We ran r2SCAN+rVV10 on C₆H₁₆N₂O₇P₂Zn [#2] and found that its energy offset between the first and second valence bands is 0.09 eV. We ran r²SCAN on Sc₃Te [#11] and found that its Bader volume averaged over Sc sites is 20.0 Å³ and its Bader volume averaged over Te sites is 37.5 Å³. We ran r2SCAN+rVV10 on SbCNS₃F₆ [#2] and found that its energy separation to the next valence band of the same spin is 0.01 eV. When ZrCl [P-3m1] is calculated with r2SCAN+rVV10, the transport spin polarization Pt is 53 %. We ran HSE on Cd₃V₂O₈ (cadmium orthovanadate) [#64] and found that its computed direct band gap is 4.43 eV and its bandgap calculated with spin–orbit coupling (SOC) is 4.27 eV. We ran r²SCAN on Sc₃ZrNi₄ [#166] and found that its λ_dip (reflectance) is 610 nm and its dip reflectance is 36 %. We ran r²SCAN on Sc₂SiAs [#63] and found that its per-atom electron population of the occupied Sc(3d) states is 1.9, its centroid of the occupied Sc 3d PDOS (EF = 0) is -2.28 eV, its per-atom electron population of the occupied Si(3p) states is 3.1, its centroid of the occupied Si 3p PDOS (EF = 0) is -3.24 eV, its per-atom electron population of the occupied As(4s) states is 1.6 and its centroid of the occupied As 4s PDOS (EF = 0) is -10.94 eV. We ran r2SCAN shifted to the HSE06 gap on Cs₂CeCu₃F₁₂ [#166] and found that its direct absorption edge (α = 1 μm⁻¹) is 3.43 eV, its computed optical absorption onset relative to Eg is 0.18 eV, its direct absorption edge (α = 10 μm⁻¹) is 3.50 eV, its absorption coefficient at 589 nm from direct transitions is 0.00 per μm and its η_max of an ideal 0.5 μm thick solar cell (direct transitions only) is 1.6 %. We ran r²SCAN on Ca₃Ni₂As₄ [#12] and found that its computed bandgap energy is 0.00 eV. When ZrTi₂Rh₃ [#123] is calculated with r²SCAN, the plasma energy is 3.52 eV, the Fermi velocity vF (rms) is 3.32 ×10⁵ m/s, the figure of merit ρ0λ is 14.5 ×10⁻¹⁶ Ω m², the ħω_p,min is 2.28 eV, the largest intraband plasma frequency is 3.99 eV and the ρλ product along the best axis is 11.8 ×10⁻¹⁶ Ω m². We ran r2SCAN+U on Ba2NiTe4O10Cl2 [P-1] and found that its electron effective mass mn* (density of states) is 3.1 mₑ, its electron effective density of states (Nc) at 300 K is 1.4e+20 cm^-3, its energy separation to the next conduction band of the same spin is 0.09 eV, its mh* is 27 mₑ, its effective hole mass for density of states calculations is 9.6 mₑ and its Nv at 300 K is 7.5e+20 cm^-3. When Ca₈Au₃As₂ [#65] is calculated with r²SCAN, the reflectivity (450 nm) is 26 %, the reflectivity (550 nm) is 26 %, the reflectivity (633 nm) is 38 % and the reflectivity (650 nm) is 42 %. When Y2Mn2Ge2C [C2/m] is calculated with r²SCAN, the G-modulus is 60.0 GPa, the Young's modulus of elasticity is 149 GPa, the Poisson's coefficient ν is 0.24, the mass density is 6.12 g/cc, the hydrostatic bulk modulus is 94.9 GPa and the A^U is 0.84. When Sc₃Cu₄Sn₄ [#71] is calculated with r²SCAN, the Sc 3d partial density of states at the Fermi level per eV per Sc atom is 0.42, the Cu 3d partial density of states at the Fermi level per eV per Cu atom is 0.057, the Sn 5s partial density of states at the Fermi level per eV per Sn atom is 0.010 and the Sn 5p partial density of states at the Fermi level per eV per Sn atom is 0.15. We ran r²SCAN on Ce₂CdO₂Se₂ [#137] and found that its electric field gradient Vzz at Cd is -4.12 ×10²¹ V/m², its ηQ(Cd) is 0.00, its electric field gradient Vzz at O is 0.43 ×10²¹ V/m², its ηQ(O) is 0.27, its absolute value of the nuclear quadrupole coupling constant of oxygen is 0.264 MHz and its max. NQR freq. (O) is 0.078 MHz. When Ba4Pd3Cu [Pmm2] is calculated with r²SCAN, the interband ε2 averaged over 800–2500 nm is 17. We ran r²SCAN on CsLiCl₂F₈ [#12] and found that its b-axis electron effective mass is 0.52 mₑ and its electron effective mass along a direction 3° from [101] is 18 mₑ. We ran r²SCAN on BaCa₄Ag₅ [#123] and found that its ε1 at 633 nm is -5.5 and its optical dielectric constant (imaginary part, 633 nm) is 11. When Bi2O2Se [C2/c] is calculated with r2SCAN+rVV10, the elastic modulus c44 is 3.7 GPa, the elastic modulus c55 is 34.7 GPa, the elastic modulus c66 is 17.2 GPa, the elastic modulus c15 is -5.2 GPa, the elastic modulus c25 is -1.8 GPa and the elastic modulus c35 is -19.5 GPa. We ran r2SCAN shifted to the HSE06 gap on AcH(CN2) [P21/m] and found that its direct absorption edge (α = 1 μm⁻¹) is 4.65 eV, its computed optical absorption onset relative to Eg is 0.09 eV, its direct absorption edge (α = 10 μm⁻¹) is 5.14 eV, its absorption coefficient at 589 nm from direct transitions is 0.00 per μm and its η_max of an ideal 0.5 μm thick solar cell (direct transitions only) is 0.0 %. When Rb₂Y₂TiSe₆ [#12] is calculated with r2SCAN+rVV10, the Bader volume averaged over Rb sites is 28.8 Å³, the Bader volume averaged over Y sites is 15.0 Å³, the Bader volume averaged over Ti sites is 10.0 Å³ and the Bader volume averaged over Se sites is 37.2 Å³. We ran r²SCAN on cubic indium mononitride and found that its bulk modulus B is 139 GPa. In the lab, InN (wurtzite, P63mc) shows a bulk modulus of 125 GPa (X-ray diffraction). We ran r²SCAN on ScPd₅Ag₂ [#139] and found that its reflectivity (450 nm) is 60 %, its reflectivity (550 nm) is 57 %, its reflectivity (633 nm) is 57 % and its reflectivity (650 nm) is 57 %. We ran r2SCAN+rVV10 on Sr2CeS4 [Pbam] and found that its per-atom electron population of the occupied Ce(5d) states is 2.1, its per-atom electron population of the occupied Ce(4f) states is 1.0, its centre of gravity of the occupied Ce 4f states with respect to the top of the valence band is -0.55 eV, its per-atom electron population of the occupied S(3p) states is 5.0 and its centre of gravity of the occupied S 3p states with respect to the top of the valence band is -1.30 eV. We ran r2SCAN+rVV10 on C9H16BF4FeN5O3 [Cc] and found that its hull distance is 342 meV/atom, its E_coh is 4.48 eV atom⁻¹ and its mass density is 1.72 g/cc. When C₂H₁₆N₂Na₄O₁₆P₄Zn [#2] is calculated with r2SCAN+rVV10, the elastic modulus c45 is 2.1 GPa, the elastic modulus c46 is -0.7 GPa and the elastic modulus c56 is -0.5 GPa. We ran r2SCAN+rVV10 on Na₃LiNp₂Se₆ [#12] and found that its absolute local spin moment on Np including SOC is 2.87 μB. We ran r2SCAN + spin-orbit coupling on Cs₄RbH₅ [#166] and found that its magnitude of the valence-band spin splitting is 0.00 meV, its VB spin-splitting coefficient α is 0.00 eV Å, its spin splitting ΔCB is 0.00 meV and its SOC-induced spin-splitting parameter α (conduction band) is 0.00 eV Å. When AuAsO2 [C2] is calculated with r2SCAN+rVV10, the elastic modulus c46 is 2.6 GPa. We ran r²SCAN on ScZrRu [#12] and found that its interband contribution to ε2 at 3 eV is 18 and its interband contribution to ε2 at 5 eV is 8.3. We ran r²SCAN on La8Rh3Au3N [R-3m] and found that its bulk modulus B is 60 GPa. We ran r2SCAN+rVV10 on C16H11AgN4O3 [P-1] and found that its energy offset between the first and second valence bands is 0.27 eV.